Q: What does SevenNet-0 (machine-learned potential) give for Al2Ga2InAs5 (I-4m2) (uniaxially strained by -1.5% along [110])?
A: The strain energy per atom is 0.897 meV atom⁻¹ and the uniaxial tensile stress (negative in compression) is -0.769 GPa.

Task: estimate the DFT-LDA result for perovskite KMgF3 (Pm-3m) (+2.25% shear strain between [001] and [110]).
Answer: strain energy per atom 0.954 meV atom⁻¹ and shear component of the stress tensor 1.104 GPa

Task: estimate the r2SCAN meta-GGA result for InGaAl2N4 (P-42m) (+1% biaxial strain in the (001) plane).
Answer: strain energy per atom 1.606 meV atom⁻¹ and avg. in-plane stress (+ = tension) 2.338 GPa

Q: What does DFT (PBEsol) give for TiHfMg2O6 (R3) (uniaxially strained by +1.5% along [0001])?
A: The strain energy per atom is 1.683 meV atom⁻¹ and the uniaxial tensile stress (negative in compression) is 3.364 GPa.

Task: estimate the PET-OMat-S (machine-learned potential) result for titanite-type CaGe2O5 (C2/c) (uniaxially strained by -1% along [010]).
Answer: strain energy per atom 0.851 meV atom⁻¹ and uniaxial tensile stress (negative in compression) -2.307 GPa

Q: What does r2SCAN meta-GGA give for In2MgSeS3 (P1) (uniaxially strained by +1.2% along [100])?
A: The strain energy per atom is 0.266 meV atom⁻¹ and the uniaxial tensile stress (negative in compression) is 0.274 GPa.

Q: What does r2SCAN meta-GGA give for Al2AsSb (R3m) (uniaxially strained by +2% along [0001])?
A: The strain energy per atom is 3.785 meV atom⁻¹ and the uniaxial tensile stress (negative in compression) is 2.322 GPa.

Task: estimate the r2SCAN meta-GGA result for Sn2Ge2STe3 (R3m) (+3% (0001) biaxial strain).
Answer: strain energy per atom 11.94 meV atom⁻¹ and avg. in-plane stress (+ = tension) 2.197 GPa

Q: What does HSE06 hybrid DFT give for Ga3InAs2Sb2 (R3m) (-3% (11-20) biaxial strain)?
A: The strain energy per atom is 19.76 meV atom⁻¹ and the avg. in-plane stress (+ = tension) is -3.818 GPa.

Task: estimate the PET-MAD-S 1.6 (machine-learned potential) result for stannite Cu2CdSnS4 (I-42m) (+1.2% uniaxial strain along [100]).
Answer: strain energy per atom 0.325 meV atom⁻¹ and uniaxial tensile stress (negative in compression) 0.421 GPa

Task: estimate the r²SCAN+D3(BJ) result for In2TeS4 (C2/m) (-0.75% (001) biaxial strain).
Answer: strain energy per atom 0.442 meV atom⁻¹ and avg. in-plane stress (+ = tension) -0.370 GPa

Task: estimate the r²SCAN+SOC result for TlCs4Cl5 (I4) (+2.4% [100] uniaxial strain, lateral dimensions fixed).
Answer: strain energy per atom 2.004 meV atom⁻¹ and uniaxial tensile stress (negative in compression) 0.624 GPa